First-principles data

At the r2SCAN ΔSCF on r2SCAN+rVV10 geometries level, a C atom (in C6H15O3Si; bonded to 2 H, O and C; one of 3 alike) of the adsorbed product of the step O-H* + Si(OEt)4 → O-Si(OEt)3* + EtOH on amorphous SiO$_{2}$ with a surface OH density of 4.1 nm⁻² (coverage 0.69 × 10¹⁴ cm⁻²) (remark: its lab check passed, but had no case like this; one small patch, and a learned potential made the glass; the surface is metastable, as it has a lower form; the product may have lower forms) shows a binding energy E$_{b}$ of the carbon 1s level with respect to the vacuum level of the surface without adsorbates (calibrated to one measured line) of 292.04 eV.